Computed values

compound & symmetry & system & theory & remark & result \\
\hline
polar Pca2₁ ZrO$_{2}$ with cation-site V and anion-site N fractions of 12.5% and 6.25% respectively & - & stress-free, one quasi-random Zr28V4O60N4 cell, lowest unconstrained path found for polarization reversal in 32 formula units & r2SCAN+rVV10 & not checked against measurements; the polar phase is strongly distorted; a more distorted form of the stress-free polar phase is lower; its saddle is one of uniform reversal & energy barrier for polarization reversal 18.9 meV per formula unit \\
amorphous HfO2 with 6.7 OH per nm² & - & band of the bend of OH bonded to two Hf (the highest in wavenumber of 3 such; one mode per cell) at the reacting site before the step O-H* + SiMe3(NMe2) → O-SiMe3* + HNMe2, 1.2 nm² cell & GGA-PBEsol & not checked against measurements; one small patch, and a learned potential made the glass & IR intensity per cell with the field normal to the surface 6.7 km/mol \\
zinc-blende Si$_{0.5}$Ge$_{0.5}$ & - & Se substituting for Si, an ordered alloy, charge +1, spin 1/2, about Td symmetry, nucleus: Ge with 4 Si at 2.40 Å, 7.69 Å from the atom with the most spin, mean of 12 alike & r2SCAN on HSE06 geometries & the isotropic part lacks core polarization & isotropic ⁷³Ge hyperfine constant -1.61 MHz; ⁷³Ge dipolar hyperfine constant T (A∥ = a$_{iso}$ + 2T) -0.11 MHz \\
Ir & Fm$\bar{3}$m & randomly distributed substitutional Ru on Ir sites, 12.0 per 100 lattice sites & GGA-PBEsol & - & crystal density 21.5 g cm⁻³; ΔV/V$_{0}$ vs. the defect-free crystal with equal site count (uncertainty ≥ 0.5 percentage points) -0.7 % \\
F-terminated β-Ga$_{2}$O$_{3}$(010) (11.6 F/nm²) & - & ligand transfer F* + BCl3 → Cl* + BFCl2, which hands Cl to a top Ga atom (originally bonded to 3 F and 2 O), 1.37 nm² cell & RPBE//r2SCAN+rVV10 & not checked against measurements; the surface is metastable, as it has a lower form & pre-reaction adsorption energy, negative for a bound state -0.19 eV \\
wurtzite AlN & P63mc & Hf on Al's site next to Mg on Al's site, charge +1, spin 1/2, about Cs symmetry, nucleus: Hf with 5 N at 2.01 to 2.92 Å, part of the defect, 5.03 Å from the atom with the most spin & r2SCAN on HSE06 geometries & - & spin density integrated over the atom's Voronoi cell 0.002 electrons \\
ZrSi$_{2}$ & Cmcm & isolated 1.83 nm thick (001) slab, 10 atomic layers, 300 K, current along [100] & PBEsol on rescaled r2SCAN geometries & not checked against measurements & ballistic conductance per unit width at E − E$_{F}$ = -0.2 eV 8.23 G₀/nm; ballistic conductance per unit width at E − E$_{F}$ = -0.1 eV 7.47 G₀/nm; ballistic conductance per unit width at E − E$_{F}$ = +0.1 eV 4.86 G₀/nm; ballistic conductance per unit width at E − E$_{F}$ = +0.2 eV 3.72 G₀/nm \\
a-La$_{2}$O$_{3}$/a-SiO$_{2}$ interface with a nearby oxygen vacancy & - & 5.9 Å into the amorphous SiO2 from interface 1, total charge 0, reaction: Si-Si + H2 → Si-H + H-Si & r2SCAN+rVV10 + transition-state theory with a kT/h prefactor & one path at one site in one model; not checked against measurements & lg(k$_{f}$/s⁻¹), ZPE-corrected, at 125 °C -12.7; lg(k$_{f}$/s⁻¹), ZPE-corrected, at 400 °C -2.0; common logarithm of the zero-point-corrected back-reaction rate in s⁻¹ at 125 °C -18.8; common logarithm of the zero-point-corrected back-reaction rate in s⁻¹ at 400 °C -5.6 \\
amorphous phase of InGaZnO$_{4}$ (3 K/ps quench) & - & Ga atom (bonded to 4 O; 3.27 Å from the defect) at an O vacancy with one H 4.4 Å away (charge +1; as H on metal; the missing O was bonded to 2 Ga and 1 Zn; the metals nearest to the vacant site are Ga at 1.8 Å, Ga at 2.0 Å, Zn at 2.7 Å, Zn at 2.9 Å and Zn at 3.2 Å) & LAK on r2SCAN geometries & such values missed their lab check; a learned potential made the glass & ⁷¹Ga quadrupole coupling constant (C_Q) 14.7 MHz \\
aqueous cleavage of the Si-O bond of Si(SiH3)3-OH (a cluster model of silicon) by acid hydrolysis with H3O⁺ & - & 3 further explicit waters, etchant at 1 mol/L, an alternative to the lowest path found, direct path with no adduct & DLPNO-CCSD(T)/CBS//B3LYP-D4 plus ωB97M-V/SMD solvation & this method missed its lab check; probably too high, as the hydronium must stay beside the bond & Gibbs energy of activation at 25 °C taken as the largest increase from the reactants or any preceding minimum 81.7 kJ/mol \\
zero-bias MIM junction of FE ZrO$_{2}$(001) (Pca2_1) with W(110) on both sides & - & 8 cation planes thick, bcc W strained to fit the film, abrupt single-domain model, polarization counted from cubic fluorite, with 1/2 N added for each outermost cation at its top interface, polarized away from the top interface & LDA on r2SCAN+rVV10 geometries & the same calculation in HSE06 missed its lab check & electron barrier Φ$_{e}$ at the interface with negative bound polarization charge 1.19 eV; electron Schottky barrier height with polarization pointing toward the interface 1.56 eV; hole SBH at the interface on the tail side of the polarization vector 2.62 eV; p-type SBH (polarization into the interface) 2.26 eV \\
initially bare tetragonal SrTiO3(001), SrO-ended, after adsorbing 9.9 HF per nm² & - & removal of one surface atom as TiF4(g), 1.21 nm² cell & rev-vdW-DF2//r2SCAN+rVV10 & not checked against measurements; a rebuilt layer, which a real surface needn't reach; an upper bound & ΔE$_{removal}$ at the most favorable site found, with any ligands drawn from the surface 5.17 eV \\